Relaxed structures from a DFT study of Sn on Nb's site at the 1/2⟨111⟩ edge dislocation in Nb (Im-3m)

They can include metastable forms and reference structures, such as a clean host or a free molecule. Learned potentials proposed many of the starting structures, and made any amorphous part.

The defect in the dipole's cell (Nb413Sn), relaxed in PBEsol with the first 230 atoms held:
414
Lattice="32.6508 0 0 0.5205 27.8185 -2.6723 0 0 8.0168" pbc="T T T"
Nb 3.41 17.716 -1.375
Nb 6.192 17.789 -1.361
Nb 11.879 22.409 -1.353
Nb 11.954 26.943 -1.353
Nb 9.033 27.004 -1.351
Nb 8.995 17.804 -1.336
Nb 11.789 17.762 -1.32
Nb 3.279 22.367 -1.34
Nb 6.155 22.422 -1.344
Nb 9.017 22.437 -1.348
Nb 3.171 26.859 -1.346
Nb 6.121 26.969 -1.348
Nb 3.302 5.685 -0.053
Nb 6.39 5.885 -0.086
Nb 0.581 1.146 -0.026
Nb 3.584 1.307 -0.032
Nb 12.477 1.31 0.004
Nb 6.557 1.438 -0.029
Nb 9.505 1.443 -0.002
Nb 21.5 5.403 -0.008
Nb 27.224 5.407 -0.016
Nb 18.624 5.462 0.002
Nb 30.104 5.469 -0.021
Nb 0.351 5.561 -0.037
Nb 15.724 5.557 0.021
Nb 12.765 5.692 0.037
Nb 21.573 10.046 -0.038
Nb 24.371 10.016 -0.019
Nb 27.172 10.042 0.006
Nb 18.805 10.137 -0.041
Nb 29.946 10.129 0.016
Nb 16.091 10.279 -0.03
Nb 32.67 10.267 0.012
Nb 2.693 10.448 0
Nb 13.425 10.468 -0.014
Nb 5.356 10.669 -0.003
Nb 10.761 10.688 -0.009
Nb 8.059 10.792 -0.005
Nb 2.559 15.285 -0.034
Nb 13.566 15.306 0.016
Nb 5.293 15.411 -0.029
Nb 10.831 15.423 0.014
Nb 8.061 15.461 -0.008
Nb 2.405 20.04 -0.023
Nb 5.227 20.105 -0.019
Nb 8.063 20.132 -0.009
Nb 10.899 20.116 -0.001
Nb 2.25 24.59 0.007
Nb 5.172 24.683 -0.001
Nb 8.065 24.728 -0.011
Nb 10.952 24.707 -0.021
Nb 9.659 5.895 0.06
Nb 4.67 8.166 1.25
Nb 7.227 8.385 1.241
Nb 32.135 3.3 1.299
Nb 2.482 3.455 1.286
Nb 5.515 3.633 1.29
Nb 8.533 3.694 1.328
Nb 20.587 7.726 1.312
Nb 23.418 7.691 1.316
Nb 26.255 7.699 1.328
Nb 29.085 7.746 1.334
Nb 17.778 7.8 1.318
Nb 31.895 7.833 1.331
Nb 15.009 7.916 1.344
Nb 2.006 7.959 1.305
Nb 31.684 12.628 1.341
Nb 1.711 12.812 1.332
Nb 15.299 12.77 1.318
Nb 4.395 12.996 1.317
Nb 12.624 12.958 1.338
Nb 7.131 13.103 1.322
Nb 9.905 13.091 1.343
Nb 4.333 17.747 1.3
Nb 7.125 17.8 1.319
Nb 9.928 17.796 1.343
Nb 4.239 22.39 1.33
Nb 7.11 22.431 1.327
Nb 9.97 22.432 1.323
Nb 4.16 26.903 1.324
Nb 12.938 26.906 1.319
Nb 7.095 26.991 1.324
Nb 10.002 26.994 1.32
Nb 14.587 3.4 1.363
Nb 11.556 3.588 1.361
Nb 12.324 8.103 1.392
Nb 9.76 8.363 1.449
Nb 12.713 17.734 1.354
Nb 1.583 1.199 2.643
Nb 4.579 1.356 2.639
Nb 7.54 1.46 2.65
Nb 31.067 5.497 2.647
Nb 1.327 5.598 2.631
Nb 4.307 5.744 2.611
Nb 7.445 5.911 2.619
Nb 22.504 10.029 2.639
Nb 19.723 10.1 2.63
Nb 16.988 10.227 2.637
Nb 0.761 15.171 2.644
Nb 3.465 15.334 2.638
Nb 6.213 15.436 2.649
Nb 3.344 20.066 2.65
Nb 11.918 24.685 2.648
Nb 13.477 1.254 2.675
Nb 10.491 1.409 2.674
Nb 19.585 5.438 2.669
Nb 25.314 5.388 2.658
Nb 28.182 5.424 2.655
Nb 16.697 5.521 2.687
Nb 13.761 5.641 2.702
Nb 10.708 5.841 2.738
Nb 25.306 10.019 2.662
Nb 28.101 10.064 2.683
Nb 30.86 10.171 2.688
Nb 0.913 10.322 2.68
Nb 14.311 10.4 2.653
Nb 3.578 10.52 2.668
Nb 11.655 10.622 2.663
Nb 6.257 10.727 2.669
Nb 8.96 10.781 2.669
Nb 14.467 15.253 2.684
Nb 11.748 15.392 2.689
Nb 8.987 15.458 2.673
Nb 6.172 20.118 2.656
Nb 9.008 20.131 2.667
Nb 11.842 20.102 2.672
Nb 3.228 24.626 2.676
Nb 6.139 24.705 2.668
Nb 9.026 24.729 2.659
Nb 5.519 8.267 3.889
Nb 30.165 3.218 3.98
Nb 0.478 3.348 3.967
Nb 15.587 3.345 4.031
Nb 3.492 3.516 3.958
Nb 12.568 3.525 4.036
Nb 6.523 3.672 3.973
Nb 9.539 3.677 4.014
Nb 21.529 7.71 3.985
Nb 24.364 7.689 3.992
Nb 27.2 7.711 4.003
Nb 18.711 7.77 3.987
Nb 30.025 7.771 4.008
Nb 0.172 7.871 3.996
Nb 15.926 7.873 4.006
Nb 2.905 8.016 3.965
Nb 13.208 8.029 4.043
Nb 8.07 8.384 3.988
Nb 16.19 12.708 3.986
Nb 32.579 12.689 4.011
Nb 2.602 12.876 4
Nb 13.518 12.897 4.004
Nb 5.299 13.046 3.986
Nb 8.057 13.111 4.001
Nb 10.819 13.059 4.019
Nb 2.492 17.678 3.969
Nb 5.261 17.772 3.977
Nb 8.06 17.805 4
Nb 10.86 17.782 4.021
Nb 5.198 22.408 4.001
Nb 8.063 22.436 3.999
Nb 10.923 22.423 3.994
Nb 2.176 26.812 4.002
Nb 5.144 26.94 3.997
Nb 8.065 27.003 3.995
Nb 10.976 26.972 3.992
Nb 10.613 8.295 4.126
Nb 2.585 1.254 5.315
Nb 5.571 1.402 5.312
Nb 11.483 1.362 5.349
Nb 8.523 1.462 5.334
Nb 20.543 5.418 5.339
Nb 26.268 5.395 5.329
Nb 29.142 5.445 5.326
Nb 32.032 5.528 5.313
Nb 2.31 5.639 5.299
Nb 5.342 5.82 5.266
Nb 23.437 10.02 5.318
Nb 26.24 10.027 5.343
Nb 20.645 10.069 5.304
Nb 17.893 10.18 5.306
Nb 15.199 10.337 5.321
Nb 1.804 10.383 5.349
Nb 12.541 10.544 5.335
Nb 4.464 10.599 5.34
Nb 9.86 10.743 5.339
Nb 7.158 10.771 5.339
Nb 1.658 15.23 5.313
Nb 4.376 15.377 5.312
Nb 7.136 15.454 5.328
Nb 4.285 20.088 5.324
Nb 7.117 20.128 5.332
Nb 9.954 20.126 5.343
Nb 4.203 24.656 5.346
Nb 7.102 24.72 5.337
Nb 9.988 24.722 5.328
Nb 17.661 5.49 5.352
Nb 14.746 5.596 5.37
Nb 11.752 5.76 5.393
Nb 8.58 5.912 5.356
Nb 29.026 10.093 5.359
Nb 31.768 10.217 5.36
Nb 9.91 15.445 5.353
Nb 12.66 15.353 5.362
Nb 31.147 3.257 6.648
Nb 1.477 3.4 6.634
Nb 4.504 3.579 6.631
Nb 3.794 8.084 6.621
Nb 6.368 8.347 6.551
Nb 16.581 3.294 6.699
Nb 13.58 3.459 6.709
Nb 10.547 3.64 6.699
Nb 7.53 3.692 6.659
Nb 19.647 7.746 6.658
Nb 22.473 7.699 6.658
Nb 25.31 7.691 6.669
Nb 28.143 7.726 6.677
Nb 16.848 7.834 6.669
Nb 30.961 7.8 6.679
Nb 1.093 7.912 6.66
Nb 14.101 7.968 6.701
Nb 8.903 8.386 6.742
Nb 17.082 12.647 6.652
Nb 30.786 12.571 6.689
Nb 0.82 12.751 6.68
Nb 14.409 12.833 6.669
Nb 3.497 12.938 6.667
Nb 11.725 13.014 6.689
Nb 6.211 13.083 6.66
Nb 8.982 13.107 6.681
Nb 11.458 8.194 6.768
Nb 25.279 17.05 -1.353
Nb 22.578 17.098 -1.36
Nb 27.98 17.195 -1.36
Nb 30.639 17.417 -1.366
Nb 0.671 17.585 -1.376
Nb 20.623 22.058 -1.39
Nb 17.658 22.235 -1.378
Nb 14.758 22.345 -1.363
Nb 20.929 26.474 -1.35
Nb 17.932 26.638 -1.356
Nb 14.927 26.808 -1.353
Nb 19.897 17.28 -1.348
Nb 17.237 17.499 -1.337
Nb 14.543 17.657 -1.32
Sn 23.822 21.967 -1.324
Nb 27.133 21.977 -1.295
Nb 30.128 22.161 -1.316
Nb 33.043 22.279 -1.331
Nb 23.892 26.387 -1.34
Nb 26.843 26.416 -1.327
Nb 29.827 26.553 -1.327
Nb 32.83 26.711 -1.337
Nb 21.819 19.527 -0.155
Nb 19.229 19.8 -0.051
Nb 24.354 0.838 -0.003
Nb 21.434 0.865 0.004
Nb 27.28 0.882 -0.006
Nb 18.48 0.973 0.004
Nb 30.238 0.997 -0.014
Nb 15.482 1.137 0.005
Nb 24.36 5.388 -0.013
Nb 24.38 14.708 -0.021
Nb 21.622 14.771 -0.037
Nb 27.14 14.758 -0.004
Nb 18.923 14.939 -0.021
Nb 29.841 14.924 -0.016
Nb 16.251 15.133 -0.001
Nb 32.516 15.11 -0.026
Nb 24.397 19.449 -0.001
Nb 29.531 19.785 0.014
Nb 32.261 19.932 -0.014
Nb 16.505 19.964 -0.017
Nb 13.717 20.062 0
Nb 25.874 24.141 0.006
Nb 19.846 24.319 -0.032
Nb 22.845 24.266 0.037
Nb 28.91 24.285 0.022
Nb 16.829 24.493 -0.037
Nb 31.935 24.458 0.019
Nb 13.865 24.627 -0.03
Nb 26.925 19.514 0.101
Nb 21.678 21.998 1.242
Nb 20.496 3.149 1.341
Nb 23.393 3.104 1.33
Nb 26.284 3.117 1.321
Nb 17.568 3.247 1.35
Nb 29.19 3.185 1.313
Nb 20.691 12.439 1.293
Nb 23.45 12.364 1.308
Nb 26.225 12.376 1.333
Nb 28.977 12.47 1.345
Nb 17.975 12.585 1.301
Nb 23.481 17.042 1.312
Nb 26.181 17.067 1.315
Nb 20.784 17.207 1.32
Nb 28.865 17.279 1.316
Nb 18.127 17.437 1.33
Nb 31.526 17.479 1.303
Nb 1.576 17.635 1.296
Nb 15.45 17.613 1.347
Nb 18.656 22.195 1.288
Nb 1.354 22.311 1.337
Nb 15.722 22.315 1.306
Nb 12.837 22.393 1.318
Nb 24.878 26.37 1.331
Nb 27.842 26.456 1.341
Nb 18.927 26.583 1.322
Nb 30.83 26.605 1.342
Nb 1.18 26.763 1.332
Nb 15.927 26.753 1.318
Nb 25.036 21.881 1.442
Nb 28.125 22.056 1.369
Nb 31.095 22.208 1.35
Nb 21.9 26.469 1.352
Nb 22.682 19.456 2.529
Nb 22.536 14.735 2.64
Nb 19.816 14.872 2.642
Nb 20.117 19.736 2.588
Nb 17.422 19.919 2.643
Nb 20.866 24.239 2.647
Nb 17.829 24.434 2.637
Nb 14.845 24.587 2.641
Nb 25.325 0.837 2.663
Nb 19.465 0.938 2.671
Nb 22.41 0.854 2.672
Nb 28.256 0.906 2.66
Nb 31.232 1.041 2.654
Nb 16.481 1.084 2.677
Nb 22.453 5.396 2.663
Nb 25.305 14.708 2.658
Nb 28.047 14.807 2.668
Nb 30.734 14.989 2.652
Nb 17.143 15.071 2.666
Nb 27.762 19.649 2.736
Nb 30.428 19.843 2.676
Nb 0.537 19.973 2.652
Nb 14.65 20.036 2.67
Nb 23.887 24.133 2.669
Nb 26.897 24.178 2.687
Nb 29.935 24.353 2.694
Nb 32.932 24.506 2.686
Nb 25.204 19.407 2.751
Nb 22.726 21.913 3.877
Nb 21.465 3.127 4.011
Nb 24.357 3.101 3.998
Nb 27.25 3.134 3.988
Nb 18.55 3.209 4.022
Nb 21.607 12.404 3.967
Nb 24.376 12.358 3.988
Nb 27.148 12.398 4.012
Nb 18.874 12.529 3.968
Nb 29.884 12.519 4.017
Nb 24.374 17.019 3.987
Nb 21.681 17.13 3.991
Nb 27.085 17.131 3.986
Nb 19.011 17.361 3.994
Nb 29.749 17.354 3.981
Nb 32.42 17.536 3.971
Nb 16.346 17.558 4.013
Nb 13.631 17.7 4.026
Nb 19.656 22.127 3.958
Nb 29.128 22.124 4.037
Nb 32.075 22.244 4.018
Nb 2.317 22.34 4.006
Nb 16.698 22.278 3.973
Nb 13.797 22.371 3.987
Nb 22.908 26.388 4.011
Nb 25.878 26.426 3.991
Nb 19.925 26.522 3.997
Nb 28.836 26.506 4.016
Nb 16.927 26.694 3.99
Nb 31.829 26.659 4.012
Nb 13.931 26.858 3.992
Nb 26.077 21.93 4.085
Nb 20.961 19.6 5.216
Nb 23.382 0.838 5.343
Nb 26.293 0.849 5.336
Nb 20.458 0.891 5.348
Nb 29.243 0.95 5.331
Nb 32.233 1.095 5.322
Nb 14.479 1.196 5.349
Nb 23.406 5.39 5.334
Nb 23.457 14.715 5.317
Nb 26.227 14.726 5.339
Nb 20.717 14.815 5.311
Nb 28.947 14.864 5.334
Nb 18.032 15.002 5.331
Nb 31.625 15.05 5.321
Nb 15.359 15.193 5.35
Nb 23.516 19.473 5.261
Nb 18.33 19.865 5.305
Nb 31.341 19.891 5.338
Nb 1.47 20.006 5.321
Nb 15.581 20 5.336
Nb 12.78 20.086 5.345
Nb 21.89 24.189 5.324
Nb 24.919 24.219 5.301
Nb 18.851 24.365 5.309
Nb 15.836 24.543 5.309
Nb 12.888 24.659 5.317
Nb 17.484 1.028 5.351
Nb 28.638 19.716 5.374
Nb 27.913 24.24 5.365
Nb 30.938 24.408 5.368
Nb 1.267 24.55 5.355
Nb 26.077 19.426 5.45
Nb 22.527 12.382 6.646
Nb 19.78 12.482 6.639
Nb 22.429 3.111 6.679
Nb 25.319 3.107 6.668
Nb 19.524 3.174 6.691
Nb 28.217 3.159 6.657
Nb 25.3 12.364 6.668
Nb 28.064 12.431 6.687

The defect in the dipole's cell (Nb413Sn), relaxed in PBEsol with the first 230 atoms held:
414
Lattice="32.6508 0 0 0.5205 27.8185 -2.6723 0 0 8.0168" pbc="T T T"
Nb 3.41 17.716 -1.375
Nb 6.192 17.789 -1.361
Nb 11.879 22.409 -1.353
Nb 11.954 26.943 -1.353
Nb 9.033 27.004 -1.351
Nb 8.995 17.804 -1.336
Nb 11.789 17.762 -1.32
Nb 6.155 22.422 -1.344
Nb 9.017 22.437 -1.348
Nb 3.171 26.859 -1.346
Nb 6.121 26.969 -1.348
Nb 3.302 5.685 -0.053
Nb 6.39 5.885 -0.086
Nb 3.584 1.307 -0.032
Nb 12.477 1.31 0.004
Nb 6.557 1.438 -0.029
Nb 9.505 1.443 -0.002
Nb 21.5 5.403 -0.008
Nb 27.224 5.407 -0.016
Nb 18.624 5.462 0.002
Nb 30.104 5.469 -0.021
Nb 0.351 5.561 -0.037
Nb 15.724 5.557 0.021
Nb 12.765 5.692 0.037
Nb 21.573 10.046 -0.038
Nb 24.371 10.016 -0.019
Nb 27.172 10.042 0.006
Nb 18.805 10.137 -0.041
Nb 29.946 10.129 0.016
Nb 16.091 10.279 -0.03
Nb 32.67 10.267 0.012
Nb 2.693 10.448 0
Nb 13.425 10.468 -0.014
Nb 5.356 10.669 -0.003
Nb 10.761 10.688 -0.009
Nb 8.059 10.792 -0.005
Nb 2.559 15.285 -0.034
Nb 13.566 15.306 0.016
Nb 5.293 15.411 -0.029
Nb 10.831 15.423 0.014
Nb 8.061 15.461 -0.008
Nb 5.227 20.105 -0.019
Nb 8.063 20.132 -0.009
Nb 10.899 20.116 -0.001
Nb 13.72 20.061 -0.001
Nb 13.863 24.626 -0.031
Nb 5.172 24.683 -0.001
Nb 8.065 24.728 -0.011
Nb 10.952 24.707 -0.021
Nb 9.659 5.895 0.06
Nb 4.67 8.166 1.25
Nb 7.227 8.385 1.241
Nb 17.57 3.249 1.349
Nb 32.135 3.3 1.299
Nb 2.482 3.455 1.286
Nb 5.515 3.633 1.29
Nb 8.533 3.694 1.328
Nb 20.587 7.726 1.312
Nb 23.418 7.691 1.316
Nb 26.255 7.699 1.328
Nb 29.085 7.746 1.334
Nb 17.778 7.8 1.318
Nb 31.895 7.833 1.331
Nb 15.009 7.916 1.344
Nb 2.006 7.959 1.305
Nb 17.977 12.588 1.302
Nb 31.684 12.628 1.341
Nb 1.711 12.812 1.332
Nb 15.299 12.77 1.318
Nb 4.395 12.996 1.317
Nb 12.624 12.958 1.338
Nb 7.131 13.103 1.322
Nb 9.905 13.091 1.343
Nb 4.333 17.747 1.3
Nb 7.125 17.8 1.319
Nb 9.928 17.796 1.343
Nb 4.239 22.39 1.33
Nb 7.11 22.431 1.327
Nb 9.97 22.432 1.323
Nb 12.837 22.391 1.317
Nb 4.16 26.903 1.324
Nb 12.938 26.906 1.319
Nb 7.095 26.991 1.324
Nb 10.002 26.994 1.32
Nb 14.587 3.4 1.363
Nb 11.556 3.588 1.361
Nb 12.324 8.103 1.392
Nb 9.76 8.363 1.449
Nb 12.713 17.734 1.354
Nb 1.583 1.199 2.643
Nb 4.579 1.356 2.639
Nb 7.54 1.46 2.65
Nb 31.067 5.497 2.647
Nb 1.327 5.598 2.631
Nb 4.307 5.744 2.611
Nb 7.445 5.911 2.619
Nb 22.504 10.029 2.639
Nb 19.723 10.1 2.63
Nb 16.988 10.227 2.637
Nb 3.465 15.334 2.638
Nb 6.213 15.436 2.649
Nb 11.918 24.685 2.648
Nb 13.477 1.254 2.675
Nb 10.491 1.409 2.674
Nb 19.585 5.438 2.669
Nb 22.454 5.392 2.662
Nb 28.182 5.424 2.655
Nb 16.697 5.521 2.687
Nb 13.761 5.641 2.702
Nb 10.708 5.841 2.738
Nb 25.306 10.019 2.662
Nb 28.101 10.064 2.683
Nb 30.86 10.171 2.688
Nb 0.913 10.322 2.68
Nb 14.311 10.4 2.653
Nb 3.578 10.52 2.668
Nb 11.655 10.622 2.663
Nb 6.257 10.727 2.669
Nb 8.96 10.781 2.669
Nb 14.467 15.253 2.684
Nb 11.748 15.392 2.689
Nb 8.987 15.458 2.673
Nb 6.172 20.118 2.656
Nb 9.008 20.131 2.667
Nb 11.842 20.102 2.672
Nb 6.139 24.705 2.668
Nb 9.026 24.729 2.659
Nb 5.519 8.267 3.889
Nb 0.478 3.348 3.967
Nb 15.587 3.345 4.031
Nb 3.492 3.516 3.958
Nb 12.568 3.525 4.036
Nb 6.523 3.672 3.973
Nb 9.539 3.677 4.014
Nb 21.529 7.71 3.985
Nb 24.364 7.689 3.992
Nb 27.2 7.711 4.003
Nb 18.711 7.77 3.987
Nb 30.025 7.771 4.008
Nb 0.172 7.871 3.996
Nb 15.926 7.873 4.006
Nb 2.905 8.016 3.965
Nb 13.208 8.029 4.043
Nb 8.07 8.384 3.988
Nb 16.19 12.708 3.986
Nb 32.579 12.689 4.011
Nb 2.602 12.876 4
Nb 13.518 12.897 4.004
Nb 5.299 13.046 3.986
Nb 8.057 13.111 4.001
Nb 10.819 13.059 4.019
Nb 13.632 17.699 4.026
Nb 5.261 17.772 3.977
Nb 8.06 17.805 4
Nb 10.86 17.782 4.021
Nb 5.198 22.408 4.001
Nb 8.063 22.436 3.999
Nb 10.923 22.423 3.994
Nb 5.144 26.94 3.997
Nb 13.928 26.86 3.991
Nb 8.065 27.003 3.995
Nb 10.976 26.972 3.992
Nb 10.613 8.295 4.126
Nb 14.479 1.197 5.348
Nb 2.585 1.254 5.315
Nb 5.571 1.402 5.312
Nb 11.483 1.362 5.349
Nb 8.523 1.462 5.334
Nb 20.543 5.418 5.339
Nb 26.268 5.395 5.329
Nb 29.142 5.445 5.326
Nb 32.032 5.528 5.313
Nb 2.31 5.639 5.299
Nb 5.342 5.82 5.266
Nb 23.437 10.02 5.318
Nb 26.24 10.027 5.343
Nb 20.645 10.069 5.304
Nb 17.893 10.18 5.306
Nb 15.199 10.337 5.321
Nb 1.804 10.383 5.349
Nb 12.541 10.544 5.335
Nb 4.464 10.599 5.34
Nb 9.86 10.743 5.339
Nb 7.158 10.771 5.339
Nb 1.658 15.23 5.313
Nb 4.376 15.377 5.312
Nb 7.136 15.454 5.328
Nb 4.285 20.088 5.324
Nb 7.117 20.128 5.332
Nb 9.954 20.126 5.343
Nb 12.782 20.083 5.344
Nb 4.203 24.656 5.346
Nb 7.102 24.72 5.337
Nb 9.988 24.722 5.328
Nb 12.888 24.658 5.317
Nb 17.661 5.49 5.352
Nb 14.746 5.596 5.37
Nb 11.752 5.76 5.393
Nb 8.58 5.912 5.356
Nb 29.026 10.093 5.359
Nb 31.768 10.217 5.36
Nb 15.363 15.196 5.351
Nb 9.91 15.445 5.353
Nb 12.66 15.353 5.362
Nb 31.147 3.257 6.648
Nb 1.477 3.4 6.634
Nb 4.504 3.579 6.631
Nb 3.794 8.084 6.621
Nb 6.368 8.347 6.551
Nb 16.581 3.294 6.699
Nb 13.58 3.459 6.709
Nb 10.547 3.64 6.699
Nb 7.53 3.692 6.659
Nb 19.647 7.746 6.658
Nb 22.473 7.699 6.658
Nb 25.31 7.691 6.669
Nb 28.143 7.726 6.677
Nb 16.848 7.834 6.669
Nb 30.961 7.8 6.679
Nb 1.093 7.912 6.66
Nb 14.101 7.968 6.701
Nb 8.903 8.386 6.742
Nb 17.082 12.647 6.652
Nb 0.82 12.751 6.68
Nb 14.409 12.833 6.669
Nb 3.497 12.938 6.667
Nb 11.725 13.014 6.689
Nb 6.211 13.083 6.66
Nb 8.982 13.107 6.681
Nb 11.458 8.194 6.768
Nb 23.713 21.887 -1.467
Nb 22.585 17.084 -1.352
Nb 27.987 17.182 -1.352
Nb 19.908 17.303 -1.351
Nb 30.647 17.411 -1.36
Nb 0.675 17.588 -1.374
Nb 20.63 22.08 -1.396
Nb 17.665 22.238 -1.378
Nb 14.758 22.341 -1.363
Nb 26.862 26.448 -1.365
Nb 20.916 26.479 -1.357
Nb 17.923 26.644 -1.36
Nb 14.923 26.809 -1.355
Nb 25.283 17.033 -1.35
Nb 17.249 17.504 -1.334
Nb 14.548 17.659 -1.32
Nb 27.065 21.971 -1.258
Nb 30.1 22.165 -1.311
Nb 33.039 22.282 -1.331
Nb 3.278 22.369 -1.341
Nb 23.887 26.373 -1.345
Nb 29.828 26.548 -1.336
Nb 32.826 26.708 -1.338
Nb 21.853 19.538 -0.138
Nb 25.907 24.246 -0.051
Nb 24.355 0.835 -0.012
Nb 21.44 0.862 -0.006
Nb 27.272 0.872 -0.017
Nb 18.479 0.981 -0.002
Nb 30.234 0.991 -0.021
Nb 0.583 1.145 -0.028
Nb 15.479 1.142 0.003
Nb 24.36 5.388 -0.013
Nb 24.376 14.708 -0.017
Nb 21.623 14.772 -0.032
Nb 27.139 14.756 0.002
Nb 18.928 14.946 -0.015
Nb 29.845 14.917 -0.01
Nb 16.255 15.134 0.001
Nb 32.521 15.109 -0.024
Nb 24.387 19.454 -0.046
Nb 19.242 19.813 -0.046
Nb 29.543 19.771 0.025
Nb 32.266 19.936 -0.009
Nb 2.407 20.04 -0.025
Nb 16.51 19.96 -0.014
Nb 22.879 24.156 -0.027
Nb 19.841 24.316 -0.044
Nb 28.904 24.285 0.014
Nb 16.82 24.497 -0.043
Nb 31.925 24.454 0.016
Nb 2.247 24.59 0.006
Nb 26.961 19.492 0.122
Nb 20.497 3.148 1.34
Nb 23.394 3.102 1.327
Nb 26.285 3.118 1.317
Nb 29.191 3.185 1.308
Nb 20.689 12.443 1.296
Nb 23.448 12.367 1.31
Nb 26.221 12.377 1.334
Nb 28.975 12.469 1.347
Nb 23.485 17.062 1.316
Nb 26.187 17.08 1.325
Nb 20.792 17.22 1.325
Nb 28.877 17.253 1.317
Nb 18.136 17.442 1.334
Nb 31.539 17.473 1.308
Nb 1.581 17.633 1.296
Nb 15.455 17.611 1.35
Nb 21.617 22.003 1.267
Sn 24.889 21.962 1.317
Nb 18.629 22.192 1.288
Nb 1.355 22.315 1.338
Nb 15.719 22.311 1.304
Nb 21.917 26.434 1.312
Nb 24.873 26.384 1.326
Nb 27.831 26.449 1.336
Nb 18.927 26.588 1.31
Nb 30.821 26.599 1.339
Nb 1.175 26.76 1.33
Nb 15.922 26.757 1.315
Nb 28.123 22.029 1.371
Nb 31.099 22.203 1.354
Nb 22.703 19.455 2.522
Nb 22.533 14.738 2.64
Nb 19.82 14.884 2.649
Nb 0.763 15.169 2.644
Nb 20.137 19.745 2.611
Nb 17.431 19.919 2.649
Nb 3.345 20.068 2.649
Nb 20.84 24.269 2.63
Nb 17.816 24.444 2.626
Nb 14.842 24.588 2.638
Nb 22.411 0.844 2.666
Nb 25.328 0.845 2.659
Nb 19.47 0.931 2.669
Nb 28.262 0.912 2.659
Nb 31.233 1.042 2.651
Nb 16.482 1.085 2.673
Nb 25.315 5.391 2.657
Nb 25.299 14.71 2.662
Nb 28.047 14.798 2.672
Nb 30.738 14.98 2.657
Nb 17.146 15.074 2.668
Nb 25.271 19.461 2.714
Nb 30.443 19.837 2.685
Nb 0.54 19.973 2.656
Nb 14.652 20.031 2.67
Nb 23.834 24.232 2.698
Nb 26.863 24.168 2.675
Nb 29.9 24.331 2.689
Nb 32.92 24.504 2.685
Nb 3.228 24.626 2.675
Nb 27.817 19.569 2.772
Nb 22.672 21.948 3.905
Nb 21.465 3.127 4.006
Nb 24.357 3.102 3.995
Nb 27.251 3.135 3.987
Nb 18.551 3.208 4.016
Nb 30.167 3.217 3.98
Nb 21.604 12.407 3.969
Nb 24.372 12.358 3.991
Nb 27.144 12.397 4.013
Nb 18.875 12.534 3.97
Nb 29.885 12.514 4.02
Nb 24.389 17.023 3.993
Nb 27.086 17.109 3.992
Nb 21.684 17.154 3.994
Nb 29.763 17.335 3.993
Nb 19.025 17.38 4.002
Nb 32.429 17.533 3.976
Nb 16.357 17.562 4.017
Nb 2.491 17.679 3.968
Nb 29.1 22.1 4.037
Nb 19.629 22.152 3.952
Nb 32.062 22.248 4.019
Nb 2.316 22.344 4.006
Nb 16.686 22.276 3.971
Nb 13.796 22.367 3.986
Nb 22.885 26.439 4.012
Nb 25.857 26.379 3.994
Nb 19.921 26.537 3.985
Nb 28.831 26.493 4.005
Nb 16.923 26.701 3.985
Nb 31.825 26.652 4.008
Nb 2.174 26.81 4
Nb 26.027 21.896 4.118
Nb 23.574 19.422 5.22
Nb 21.015 19.676 5.249
Nb 23.384 0.841 5.333
Nb 20.45 0.902 5.335
Nb 26.3 0.851 5.326
Nb 29.243 0.942 5.326
Nb 17.479 1.033 5.343
Nb 32.231 1.09 5.321
Nb 23.407 5.389 5.333
Nb 23.451 14.714 5.32
Nb 26.222 14.725 5.34
Nb 20.717 14.824 5.313
Nb 28.951 14.853 5.342
Nb 18.037 15.012 5.335
Nb 31.629 15.047 5.324
Nb 18.343 19.872 5.31
Nb 31.347 19.892 5.347
Nb 1.471 20.012 5.322
Nb 15.584 19.999 5.338
Nb 24.869 24.129 5.332
Nb 21.857 24.198 5.309
Nb 18.818 24.386 5.3
Nb 15.826 24.544 5.307
Nb 28.657 19.708 5.402
Nb 27.886 24.212 5.354
Nb 30.924 24.399 5.36
Nb 1.264 24.549 5.353
Nb 26.095 19.436 5.452
Nb 22.524 12.381 6.646
Nb 19.779 12.483 6.64
Nb 22.431 3.111 6.675
Nb 25.321 3.105 6.664
Nb 19.527 3.177 6.687
Nb 28.22 3.156 6.655
Nb 25.299 12.361 6.671
Nb 28.062 12.428 6.69
Nb 30.787 12.569 6.69
